Relaxed structures from a DFT study of an As vacancy near the interface of HfO2 on Ga-terminated GaAs(001)

They can include metastable forms and reference structures, such as a clean host or a free molecule. Learned potentials proposed many of the starting structures, and made any amorphous part.

A periodic cell (As39Ga48H2Hf38O87, net moment 1 μB), relaxed in r2SCAN:
214
Lattice="11.3358 0 0 0 11.3358 0 0.2078 -0.655 27.7449" pbc="T T T"
Ga 5.521 8.328 0.247
Ga 3.377 10.883 0.212
Ga 8.31 0.381 0.251
Ga 5.927 2.704 0.449
Ga 11.067 3.07 0.383
Ga 2.523 5.564 0.466
Ga 0.409 8.182 0.582
Ga 8.69 5.602 0.771
As 7.189 9.801 1.553
As 4.351 1.307 1.665
As 9.937 1.402 1.77
As 4.207 6.924 1.774
As 1.673 9.857 1.766
As 1.352 4.087 1.905
As 7.163 4.179 1.951
As 10.128 7.06 2.012
Ga 0.132 -0.055 3.107
Ga 5.797 11.201 3.099
Ga 2.931 2.692 3.174
Ga 5.692 5.623 3.236
Ga 8.592 8.546 3.18
Ga 8.59 2.75 3.321
Ga 2.917 8.406 3.281
Ga 0.107 5.577 3.403
As 1.51 1.321 4.612
As 7.141 1.291 4.629
As 4.316 4.15 4.621
As 7.155 7.066 4.579
As 4.351 9.889 4.639
As 10.043 9.909 4.593
As 9.992 4.159 4.745
As 1.547 7.006 4.733
Ga 8.604 -0.062 6.042
Ga 8.523 5.624 6.047
Ga 5.749 8.439 6.038
Ga 0.087 8.463 6.041
Ga 2.937 -0.008 6.119
Ga 0.131 2.728 6.086
Ga 5.742 2.734 6.059
Ga 2.951 5.569 6.104
As 9.956 7.051 7.409
As 7.151 9.871 7.437
As 10.027 1.325 7.484
As 1.535 4.156 7.498
As 7.145 4.17 7.488
As 4.385 6.983 7.494
As 1.511 9.845 7.489
As 4.284 1.514 7.603
Ga 5.697 -0.058 8.836
Ga 11.378 5.601 8.759
Ga 8.543 8.435 8.837
Ga 0.096 -0.083 8.923
Ga 8.627 2.774 8.873
Ga 2.92 8.38 8.879
Ga 5.693 5.507 9.009
Ga 3.005 3.122 9.234
As 7.2 1.281 10.248
As 1.596 1.358 10.25
As 1.514 6.856 10.21
As 10.055 4.183 10.281
As 7.196 7.016 10.288
As 4.371 9.812 10.279
As 9.949 9.798 10.276
Ga 2.96 5.074 11.273
Ga 0.186 2.732 11.644
Ga 11.374 8.273 11.574
Ga 2.951 -0.094 11.664
Ga 8.637 5.618 11.67
Ga 5.742 8.366 11.728
Ga 8.465 -0.237 11.799
Ga 6 2.548 11.891
As 4.266 6.704 12.742
As 10.083 1.276 12.89
As 1.528 9.655 12.858
As 7.226 4.239 13.143
As 4.364 1.346 13.167
As 1.553 4.071 13.179
As 9.985 6.985 13.172
As 7.017 9.723 13.353
Ga 11.176 10.82 14.061
Ga 2.861 8.105 14.195
Ga 8.639 2.588 14.252
Ga 5.513 5.492 14.43
Ga 0.322 5.788 14.463
Ga 3.243 2.985 14.638
Ga 6.015 0.272 14.699
Ga 8.702 8.462 14.702
O 7.583 1.249 14.907
O 9.796 9.935 14.949
O 1.675 6.942 15.056
H 3.749 8.957 15.13
O 4.287 4.372 15.311
O 0.558 -0.153 15.726
O 9.053 2.946 16.045
O 3.124 1.995 16.146
O 5.868 6.166 16.122
O 11.114 5.401 16.221
O 8.209 7.79 16.385
O 5.821 0.813 16.483
O 10.894 8.099 16.491
O 5.475 9.151 16.888
Hf 1.653 0.901 17.011
Hf 7.826 1.444 17.021
Hf 10.471 10.173 16.952
O 0.785 2.76 17.115
Hf 1.41 7.026 17.118
O 3.318 -0.247 17.16
O 8.745 -0.211 17.205
Hf 4.217 5.264 17.248
O 3.466 7.294 17.206
Hf 10.421 3.818 17.265
Hf 6.377 7.588 17.498
O 2.196 5.146 17.621
O 1.666 9.002 17.773
Hf 9.713 7.324 17.903
Hf 4.547 1.367 17.951
Hf 3.768 9.327 17.955
O 11.356 0.29 18.174
O 4.069 3.466 18.242
O 9.271 5.302 18.292
O 6.537 1.956 18.636
O 9.152 2.323 18.568
O 5.35 6.047 18.701
O 10.288 9.152 18.747
Hf 1.992 3.542 18.84
O 2.483 1.51 18.948
O 0.206 6.929 18.852
O 7.9 7.802 18.914
O 4.899 -0.17 19.204
O 11.264 3.829 19.181
O 5.051 8.435 19.391
Hf 0.868 8.946 19.665
Hf 10.589 1.132 19.847
O 2.719 10.043 20.024
O 2.542 7.321 20.057
Hf 9.626 4.691 20.184
Hf 7.652 2.114 20.3
O 8.827 0.443 20.435
Hf 4.52 6.734 20.542
O 2.292 4.582 20.564
O 0.22 10.731 20.655
O 7.716 4.109 20.835
Hf 4.892 9.974 20.827
Hf 7.922 8.038 20.86
Hf 2.303 0.415 21.129
O 0.804 1.865 21.05
O 9.731 2.74 21.085
O 9.268 6.528 21.09
O 5.045 4.735 21.305
O 6.777 9.68 21.341
O 6.442 6.791 21.359
O 11.158 5.076 21.529
Hf 1.454 6.377 21.492
O 0.446 8.162 21.521
O 9.252 9.388 21.636
O 3.494 2.165 21.696
O 6.728 1.147 21.81
O 4.372 8.334 21.967
O 4.14 -0.089 22.154
Hf 3.402 4.047 22.225
Hf 8.087 -0.379 22.29
Hf 6.687 4.948 22.439
O 3.233 6.201 22.431
Hf 11.265 3.116 22.45
Hf 11.075 9.853 22.63
O 1.622 10.743 22.746
Hf 10.043 6.314 23.084
O 9.917 0.191 23.155
O 1.641 3.886 23.218
O 7.984 6.267 23.337
Hf 4.722 1.457 23.389
O 9.914 4.245 23.541
O 0.69 6.419 23.526
O 6.373 3.05 23.569
O 10.118 8.32 23.742
Hf 4.157 7.636 23.859
O 0.35 1.971 24.029
O 5.572 5.64 24.056
O 7.687 10.281 24.116
O 3.917 3.41 24.195
O 4.357 9.771 24.433
O 2.992 1.109 24.5
O 2.297 8.3 24.535
O 6.046 8.004 24.562
Hf 2.423 10.388 24.7
O 5.899 0.713 24.845
O 11.507 10.232 24.78
Hf 1.929 2.926 25.083
Hf 10.564 0.714 25.155
O 3.341 6.13 25.233
O 9.144 2.161 25.303
Hf 7.134 2.358 25.337
O 9.632 6.285 25.29
Hf 7.4 6.534 25.294
Hf 6.173 9.859 25.302
Hf 1.394 6.577 25.42
O 7.762 4.4 25.515
Hf 9.86 4.255 25.571
O 0.619 4.572 25.579
Hf 9.895 8.803 25.638
Hf 4.753 4.705 25.696
O 7.988 8.352 26.134
O 0.517 1.803 26.466
O 9.584 10.684 26.487
O 11.422 7.928 26.559
O 2.486 10.63 26.617
O 5.736 3.077 26.65
O 3.097 3.886 26.664
O 5.852 6.246 26.701
O 7.32 0.949 27.217
O 5.093 9.276 27.173
H 8.233 5.924 27.487
O 1.769 6.316 27.522
O 10.033 3.746 27.579

A periodic cell (As39Ga48H2Hf38O87, charge +1), relaxed in r2SCAN:
214
Lattice="11.3358 0 0 0 11.3358 0 0.2078 -0.655 27.7449" pbc="T T T"
Ga 8.307 0.34 0.241
Ga 5.52 8.303 0.24
Ga 3.374 10.845 0.209
Ga 5.919 2.655 0.435
Ga 11.071 3.04 0.373
Ga 2.523 5.524 0.459
Ga 0.404 8.14 0.587
Ga 8.694 5.564 0.781
As 7.199 9.749 1.553
As 4.362 1.248 1.679
As 9.946 1.356 1.75
As 4.22 6.863 1.754
As 1.681 9.805 1.768
As 1.355 4.046 1.907
As 7.164 4.126 1.94
As 10.136 7.013 2.033
Ga 5.807 11.125 3.103
Ga 0.126 11.224 3.08
Ga 2.934 2.638 3.152
Ga 5.709 5.579 3.223
Ga 2.916 8.314 3.247
Ga 8.59 8.494 3.189
Ga 8.591 2.691 3.288
Ga 0.116 5.525 3.414
As 7.162 1.232 4.612
As 1.511 1.256 4.581
As 4.317 4.111 4.6
As 7.164 7.003 4.603
As 4.381 9.722 4.621
As 10.052 9.855 4.592
As 9.964 4.112 4.729
As 1.561 6.952 4.749
Ga 8.611 -0.125 6.034
Ga 0.093 2.659 6.018
Ga 5.787 2.729 5.989
Ga 0.086 8.404 6.043
Ga 2.913 11.139 5.981
Ga 3.012 5.547 6.105
Ga 8.522 5.57 6.078
Ga 5.752 8.3 6.122
As 4.386 1.255 7.363
As 1.488 4.154 7.419
As 9.983 6.99 7.44
As 7.171 9.8 7.44
As 10.042 1.271 7.465
As 7.141 4.115 7.515
As 1.523 9.773 7.492
As 4.424 6.805 7.662
Ga 2.705 2.451 8.556
Ga 11.366 5.537 8.837
Ga 0.066 -0.16 8.904
Ga 5.79 -0.099 8.864
Ga 8.625 2.692 8.851
Ga 2.978 8.362 8.897
Ga 8.539 8.37 8.851
Ga 5.721 5.218 9.27
As 1.47 6.934 10.233
As 1.538 1.317 10.289
As 7.139 1.376 10.273
As 9.973 4.194 10.291
As 7.154 6.984 10.323
As 9.879 9.824 10.288
As 4.362 9.86 10.283
Ga 5.73 3.166 11.315
Ga 0.17 2.842 11.61
Ga 11.338 8.382 11.603
Ga 3.034 0.004 11.73
Ga 5.784 8.483 11.711
Ga 8.434 -0.103 11.792
Ga 8.625 5.682 11.751
Ga 2.651 5.765 11.986
As 10.094 1.375 12.884
As 1.524 9.762 12.859
As 4.459 1.649 12.95
As 7.166 4.265 13.085
As 4.369 7.032 13.059
As 9.95 7.104 13.193
As 1.439 4.131 13.295
As 6.995 9.861 13.337
Ga 11.151 10.905 14.066
Ga 8.6 2.674 14.225
Ga 2.775 8.343 14.4
Ga 5.601 5.506 14.5
Ga 5.985 0.501 14.579
Ga 3.283 3.034 14.599
Ga 0.215 5.931 14.555
Ga 8.63 8.577 14.72
O 7.641 1.262 14.869
O 9.789 9.995 14.943
O 1.654 7.009 15.083
O 4.277 4.441 15.295
H 3.434 9.293 15.415
O 0.555 -0.123 15.725
O 9.021 3.02 16.023
O 3.091 2.02 16.067
O 5.945 6.122 16.2
O 11.069 5.486 16.294
O 5.789 0.96 16.392
O 8.208 7.85 16.388
O 10.914 8.149 16.491
O 5.494 9.155 16.862
Hf 1.651 0.95 16.994
Hf 7.822 1.483 16.993
Hf 10.463 10.21 16.958
O 3.322 -0.193 17.15
O 0.769 2.803 17.106
O 8.732 -0.174 17.195
Hf 1.433 7.048 17.164
O 3.495 7.296 17.188
Hf 10.392 3.835 17.288
Hf 4.229 5.275 17.266
Hf 6.379 7.605 17.537
O 2.201 5.165 17.635
O 1.7 9.017 17.794
Hf 4.549 1.39 17.939
Hf 9.73 7.343 17.883
Hf 3.796 9.372 17.92
O 11.358 0.319 18.168
O 4.066 3.47 18.227
O 9.26 5.328 18.314
O 9.156 2.353 18.541
O 6.542 1.948 18.622
O 5.342 6.053 18.731
O 10.296 9.177 18.742
Hf 1.979 3.563 18.849
O 2.479 1.541 18.927
O 0.209 6.96 18.868
O 7.919 7.814 18.918
O 4.913 -0.182 19.157
O 11.258 3.85 19.191
O 5.051 8.446 19.372
Hf 0.877 8.974 19.672
Hf 10.593 1.149 19.846
O 2.723 10.072 20.038
O 2.541 7.332 20.059
Hf 9.619 4.713 20.198
Hf 7.651 2.125 20.291
O 8.829 0.46 20.422
O 2.288 4.598 20.57
Hf 4.517 6.749 20.55
O 0.221 10.755 20.662
O 7.71 4.12 20.832
Hf 4.885 9.986 20.81
Hf 7.926 8.052 20.863
O 0.805 1.887 21.045
Hf 2.294 0.425 21.15
O 9.727 2.752 21.08
O 9.268 6.543 21.111
O 5.037 4.749 21.31
O 6.777 9.697 21.319
O 6.445 6.805 21.365
O 11.156 5.087 21.543
Hf 1.451 6.395 21.496
O 0.456 8.184 21.527
O 9.254 9.404 21.632
O 3.488 2.176 21.699
O 6.729 1.166 21.799
O 4.379 8.352 21.968
O 4.148 -0.076 22.145
Hf 3.396 4.058 22.228
Hf 8.082 -0.366 22.277
Hf 6.684 4.958 22.435
O 3.229 6.216 22.438
Hf 11.261 3.124 22.453
Hf 11.069 9.857 22.636
O 1.621 10.748 22.759
Hf 10.04 6.314 23.096
O 9.908 0.196 23.161
O 1.637 3.889 23.225
O 7.983 6.263 23.345
Hf 4.72 1.463 23.387
O 0.689 6.43 23.536
O 6.375 3.058 23.574
O 9.91 4.244 23.553
O 10.105 8.321 23.739
Hf 4.158 7.642 23.86
O 0.344 1.968 24.026
O 5.571 5.642 24.058
O 7.667 10.28 24.094
O 3.917 3.408 24.192
O 4.356 9.779 24.438
O 2.991 1.107 24.502
O 6.043 8.006 24.574
O 2.305 8.297 24.552
Hf 2.421 10.385 24.71
O 5.899 0.719 24.84
O 11.504 10.222 24.783
Hf 10.559 0.707 25.149
Hf 1.927 2.915 25.08
O 3.349 6.122 25.243
O 9.143 2.157 25.319
Hf 7.135 2.359 25.329
O 9.628 6.289 25.303
Hf 7.396 6.536 25.293
Hf 6.176 9.868 25.301
Hf 1.403 6.564 25.425
O 7.76 4.399 25.527
Hf 9.857 4.254 25.578
O 0.615 4.566 25.586
Hf 9.903 8.782 25.642
Hf 4.757 4.693 25.691
O 7.988 8.353 26.138
O 0.524 1.785 26.461
O 9.583 10.665 26.482
O 11.43 7.909 26.571
O 2.481 10.627 26.631
O 5.738 3.054 26.657
O 3.1 3.862 26.66
O 5.859 6.229 26.705
O 7.3 0.886 27.213
O 5.088 9.251 27.182
H 8.24 5.904 27.517
O 1.772 6.283 27.534
O 10.041 3.72 27.586

A periodic cell (As39Ga48H2Hf38O87, charge +1), relaxed in r2SCAN:
214
Lattice="11.3358 0 0 0 11.3358 0 0.2078 -0.655 27.7449" pbc="T T T"
Ga 8.325 0.363 0.248
Ga 5.537 8.312 0.237
Ga 3.389 10.861 0.21
Ga 5.946 2.688 0.449
Ga 11.083 3.056 0.373
Ga 2.539 5.54 0.456
Ga 0.43 8.164 0.584
Ga 8.71 5.583 0.782
As 7.217 9.775 1.546
As 4.373 1.285 1.664
As 9.97 1.375 1.763
As 4.24 6.882 1.76
As 1.702 9.826 1.779
As 1.372 4.065 1.902
As 7.205 4.141 1.965
As 10.159 7.035 2.022
Ga 5.833 11.182 3.076
Ga 0.161 11.259 3.101
Ga 2.946 2.658 3.16
Ga 5.73 5.593 3.222
Ga 8.627 8.53 3.171
Ga 8.65 2.721 3.326
Ga 2.948 8.344 3.262
Ga 0.142 5.554 3.404
As 1.534 1.296 4.618
As 7.19 1.261 4.617
As 4.335 4.127 4.6
As 7.202 7.029 4.571
As 4.387 9.835 4.593
As 10.081 9.882 4.596
As 10.068 4.12 4.772
As 1.58 6.968 4.751
Ga 8.655 -0.081 6.038
Ga 5.75 2.692 5.995
Ga 8.602 5.608 6.026
Ga 0.115 8.43 6.046
Ga 5.806 8.434 5.992
Ga 2.951 -0.102 6.051
Ga 2.96 5.494 6.107
Ga 0.225 2.715 6.154
As 7.202 4.106 7.439
As 10.037 6.99 7.444
As 7.226 9.808 7.416
As 4.37 1.339 7.479
As 10.051 1.324 7.498
As 4.351 7.019 7.451
As 1.526 9.824 7.495
As 1.701 4.073 7.633
Ga 6.046 5.827 8.65
Ga 5.808 -0.11 8.802
Ga 0.108 5.507 8.806
Ga 8.629 8.426 8.838
Ga 0.127 -0.073 8.923
Ga 8.623 2.714 8.926
Ga 2.952 8.428 8.928
Ga 3.326 2.812 9.212
As 1.477 6.926 10.235
As 7.114 1.323 10.276
As 1.622 1.372 10.278
As 10.021 4.191 10.297
As 7.221 7.061 10.344
As 4.363 9.888 10.284
As 9.931 9.863 10.293
Ga 5.396 2.778 11.339
Ga 0.184 2.777 11.626
Ga 11.291 8.32 11.604
Ga 2.914 -0.075 11.747
Ga 8.566 5.557 11.741
Ga 5.731 8.488 11.717
Ga 8.428 -0.133 11.801
Ga 2.636 5.7 11.967
As 10.055 1.366 12.903
As 1.454 9.684 12.883
As 6.987 4.14 12.953
As 4.347 6.986 13.036
As 4.337 1.421 13.116
As 9.896 7.013 13.179
As 1.424 4.093 13.314
As 7.005 9.803 13.339
Ga 11.111 10.886 14.072
Ga 8.495 2.651 14.203
Ga 2.754 8.291 14.391
Ga 5.58 5.458 14.478
Ga 5.967 0.367 14.646
Ga 3.245 2.996 14.645
Ga 0.193 5.887 14.562
Ga 8.635 8.515 14.711
O 7.596 1.214 14.876
O 9.763 9.956 14.947
O 1.632 6.965 15.086
O 4.261 4.405 15.297
H 3.444 9.241 15.385
O 0.529 -0.14 15.727
O 8.948 3.024 16
O 3.087 2.032 16.156
O 5.931 6.093 16.175
O 11.029 5.465 16.301
O 5.78 0.892 16.437
O 8.199 7.807 16.38
O 10.904 8.126 16.489
O 5.48 9.133 16.854
Hf 1.624 0.919 17.01
Hf 7.797 1.461 16.997
Hf 10.44 10.184 16.96
O 3.3 -0.218 17.149
O 0.723 2.766 17.093
O 8.717 -0.193 17.198
Hf 1.421 7.027 17.165
O 3.483 7.274 17.187
Hf 10.349 3.801 17.279
Hf 4.218 5.254 17.262
Hf 6.37 7.578 17.519
O 2.185 5.137 17.613
O 1.691 8.995 17.795
Hf 4.523 1.382 17.949
Hf 9.719 7.31 17.877
Hf 3.785 9.352 17.922
O 11.343 0.284 18.179
O 4.057 3.466 18.256
O 9.235 5.303 18.314
O 9.145 2.331 18.528
O 6.525 1.946 18.629
O 5.34 6.041 18.719
O 10.281 9.149 18.741
Hf 1.96 3.55 18.841
O 2.454 1.524 18.937
O 0.199 6.935 18.868
O 7.907 7.795 18.904
O 4.888 -0.193 19.162
O 11.241 3.834 19.179
O 5.045 8.436 19.371
Hf 0.863 8.963 19.671
Hf 10.586 1.137 19.849
O 2.71 10.057 20.042
O 2.538 7.317 20.051
Hf 9.614 4.706 20.198
Hf 7.639 2.118 20.293
O 8.819 0.454 20.423
Hf 4.516 6.738 20.544
O 2.278 4.582 20.561
O 0.209 10.743 20.664
O 7.705 4.113 20.832
Hf 7.922 8.048 20.849
Hf 4.879 9.975 20.812
Hf 2.291 0.417 21.147
O 0.796 1.874 21.051
O 9.721 2.745 21.076
O 9.265 6.539 21.106
O 5.037 4.741 21.307
O 6.773 9.693 21.313
O 6.445 6.8 21.358
O 11.154 5.081 21.538
Hf 1.45 6.385 21.491
O 0.45 8.173 21.525
O 9.249 9.396 21.634
O 3.488 2.164 21.696
O 6.721 1.161 21.804
O 4.374 8.34 21.963
O 4.145 -0.085 22.147
Hf 3.393 4.047 22.217
Hf 8.079 -0.374 22.278
Hf 6.683 4.956 22.434
O 3.228 6.205 22.429
Hf 11.258 3.12 22.451
Hf 11.067 9.854 22.636
O 1.618 10.743 22.758
Hf 10.041 6.316 23.09
O 9.908 0.192 23.159
O 1.636 3.885 23.22
O 7.984 6.259 23.342
Hf 4.724 1.458 23.387
O 0.689 6.425 23.532
O 6.378 3.058 23.578
O 9.911 4.245 23.55
O 10.108 8.321 23.743
Hf 4.159 7.636 23.857
O 0.346 1.968 24.026
O 5.571 5.644 24.053
O 7.669 10.282 24.097
O 3.919 3.406 24.187
O 4.357 9.774 24.436
O 2.993 1.104 24.501
O 2.305 8.295 24.544
O 6.046 8.005 24.566
Hf 2.423 10.383 24.708
O 5.9 0.72 24.848
O 11.505 10.223 24.785
Hf 10.562 0.709 25.149
Hf 1.931 2.917 25.077
O 3.35 6.12 25.234
O 9.148 2.161 25.315
Hf 7.139 2.36 25.335
O 9.632 6.291 25.301
Hf 7.401 6.537 25.29
Hf 6.176 9.863 25.299
Hf 1.405 6.566 25.42
O 7.766 4.403 25.528
Hf 9.861 4.257 25.576
O 0.622 4.569 25.586
Hf 9.906 8.786 25.645
Hf 4.761 4.693 25.685
O 7.989 8.355 26.136
O 0.528 1.791 26.461
O 9.59 10.671 26.486
O 11.436 7.914 26.57
O 2.489 10.621 26.63
O 5.75 3.07 26.664
O 3.107 3.869 26.658
O 5.86 6.236 26.699
O 7.326 0.921 27.223
O 5.103 9.263 27.183
H 8.238 5.917 27.523
O 1.794 6.302 27.529
O 10.049 3.733 27.585

A periodic cell (As39Ga48H2Hf38O87, charge +2, net moment 1 μB), relaxed in r2SCAN:
214
Lattice="11.3358 0 0 0 11.3358 0 0.2078 -0.655 27.7449" pbc="T T T"
Ga 8.312 0.357 0.233
Ga 5.526 8.312 0.221
Ga 3.373 10.856 0.188
Ga 5.918 2.675 0.421
Ga 11.066 3.054 0.362
Ga 2.523 5.536 0.441
Ga 0.406 8.161 0.568
Ga 8.688 5.583 0.761
As 7.2 9.772 1.536
As 4.349 1.278 1.647
As 9.946 1.374 1.746
As 4.218 6.882 1.738
As 1.675 9.828 1.752
As 1.351 4.065 1.89
As 7.165 4.144 1.927
As 10.132 7.037 2.006
Ga 5.808 11.176 3.049
Ga 2.917 2.648 3.124
Ga 0.126 11.245 3.065
Ga 5.712 5.605 3.192
Ga 2.914 8.337 3.217
Ga 8.602 8.527 3.156
Ga 8.593 2.715 3.269
Ga 0.116 5.555 3.376
As 1.501 1.28 4.577
As 7.163 1.255 4.593
As 4.314 4.125 4.558
As 7.175 7.033 4.564
As 4.366 9.803 4.552
As 10.052 9.88 4.582
As 9.985 4.13 4.7
As 1.548 6.98 4.72
Ga 5.749 2.726 5.942
Ga 8.618 -0.091 6.017
Ga 0.093 2.683 6.019
Ga 2.975 5.529 6.032
Ga 8.562 5.607 6.012
Ga 0.084 8.428 6.025
Ga 5.779 8.432 5.987
Ga 2.908 11.173 5.971
As 4.384 1.275 7.371
As 7.176 4.103 7.441
As 1.507 4.154 7.424
As 9.994 7.002 7.426
As 7.184 9.826 7.421
As 10.021 1.309 7.474
As 4.342 7.001 7.451
As 1.505 9.81 7.48
Ga 2.74 2.484 8.608
Ga 6.014 5.8 8.685
Ga 5.776 -0.108 8.845
Ga 11.384 5.547 8.818
Ga 8.588 8.423 8.827
Ga 0.066 -0.122 8.899
Ga 8.62 2.718 8.902
Ga 2.933 8.409 8.907
As 1.499 6.898 10.232
As 1.55 1.316 10.305
As 7.15 1.317 10.28
As 10.011 4.186 10.293
As 9.921 9.822 10.294
As 4.364 9.851 10.281
As 7.212 7.05 10.352
Ga 0.174 2.809 11.646
Ga 11.338 8.321 11.596
Ga 2.981 -0.079 11.733
Ga 5.773 2.745 11.71
Ga 8.622 5.603 11.741
Ga 5.755 8.486 11.744
Ga 8.455 -0.158 11.81
Ga 2.711 5.661 11.938
As 10.09 1.338 12.901
As 1.5 9.693 12.872
As 4.369 6.984 13.046
As 7.166 4.223 13.122
As 4.363 1.406 13.16
As 9.946 7.039 13.183
As 1.461 4.097 13.305
As 7.035 9.799 13.358
Ga 11.155 10.869 14.084
Ga 8.599 2.617 14.262
Ga 2.784 8.295 14.407
Ga 5.592 5.489 14.519
Ga 0.228 5.887 14.558
Ga 5.996 0.336 14.701
Ga 3.26 3.005 14.67
Ga 8.673 8.511 14.743
O 7.604 1.232 14.898
O 9.789 9.963 14.95
O 1.65 6.98 15.087
O 4.28 4.412 15.306
H 3.474 9.265 15.38
O 0.563 -0.145 15.733
O 9.019 2.978 16.042
O 3.113 2.021 16.159
O 5.936 6.108 16.209
O 11.072 5.446 16.286
O 8.202 7.812 16.397
O 5.81 0.869 16.475
O 10.897 8.116 16.495
O 5.479 9.144 16.87
Hf 1.647 0.918 17.028
Hf 7.825 1.453 17.034
Hf 10.468 10.183 16.974
O 0.765 2.771 17.113
O 3.321 -0.217 17.165
O 8.739 -0.206 17.208
Hf 1.423 7.026 17.175
O 3.485 7.283 17.194
Hf 10.393 3.809 17.299
Hf 4.226 5.26 17.287
O 2.197 5.142 17.635
Hf 6.369 7.597 17.551
O 1.685 9.003 17.79
Hf 9.719 7.323 17.906
Hf 3.781 9.352 17.946
Hf 4.545 1.379 17.976
O 11.356 0.295 18.183
O 4.07 3.467 18.266
O 9.257 5.308 18.316
O 6.542 1.951 18.648
O 9.161 2.328 18.555
O 5.341 6.049 18.737
O 10.295 9.157 18.753
Hf 1.979 3.546 18.861
O 0.205 6.936 18.872
O 7.911 7.812 18.924
O 2.477 1.518 18.953
O 4.905 -0.182 19.191
O 11.258 3.836 19.195
O 5.057 8.44 19.382
Hf 0.878 8.961 19.682
Hf 10.587 1.132 19.862
O 2.722 10.056 20.034
O 2.54 7.326 20.055
Hf 9.62 4.703 20.203
Hf 7.647 2.118 20.318
O 8.819 0.45 20.439
O 2.288 4.591 20.57
Hf 4.516 6.741 20.561
O 0.22 10.741 20.665
O 7.713 4.116 20.84
Hf 4.891 9.976 20.83
Hf 7.926 8.047 20.873
Hf 2.301 0.421 21.143
O 0.805 1.877 21.05
O 9.726 2.741 21.087
O 9.271 6.538 21.103
O 5.041 4.744 21.31
O 6.442 6.803 21.368
O 6.775 9.686 21.351
O 11.159 5.081 21.541
Hf 1.453 6.385 21.497
O 0.451 8.172 21.529
O 9.254 9.4 21.64
O 3.497 2.169 21.693
O 6.721 1.154 21.821
O 4.372 8.343 21.973
O 4.141 -0.085 22.154
Hf 3.401 4.051 22.226
Hf 8.085 -0.375 22.296
Hf 6.687 4.96 22.436
O 3.233 6.208 22.436
Hf 11.266 3.119 22.454
Hf 11.073 9.853 22.638
O 1.622 10.745 22.755
Hf 10.044 6.315 23.09
O 9.918 0.2 23.155
O 1.642 3.886 23.224
O 7.987 6.269 23.341
Hf 4.729 1.459 23.381
O 9.911 4.243 23.546
O 0.692 6.423 23.532
O 6.382 3.064 23.57
O 10.111 8.317 23.74
Hf 4.164 7.637 23.865
O 0.352 1.968 24.029
O 5.574 5.649 24.056
O 7.704 10.273 24.123
O 3.924 3.407 24.189
O 4.363 9.776 24.44
O 2.999 1.107 24.5
O 2.308 8.296 24.546
O 6.053 8.01 24.57
Hf 2.427 10.385 24.697
O 5.914 0.716 24.832
O 11.504 10.222 24.78
Hf 10.564 0.706 25.145
Hf 1.935 2.913 25.077
O 3.349 6.121 25.242
O 9.149 2.159 25.315
Hf 7.143 2.364 25.32
O 9.631 6.287 25.3
Hf 7.404 6.536 25.291
Hf 6.183 9.868 25.299
Hf 1.402 6.569 25.416
O 7.766 4.402 25.527
Hf 9.867 4.254 25.568
O 0.621 4.568 25.587
Hf 9.897 8.791 25.637
Hf 4.76 4.695 25.682
O 7.989 8.349 26.152
O 0.526 1.79 26.462
O 9.593 10.672 26.488
O 5.742 3.061 26.645
O 11.428 7.917 26.558
O 2.468 10.63 26.621
O 3.107 3.863 26.66
O 5.859 6.234 26.7
O 7.306 0.904 27.215
O 5.092 9.264 27.179
H 8.221 5.929 27.516
O 1.777 6.301 27.53
O 10.036 3.734 27.584
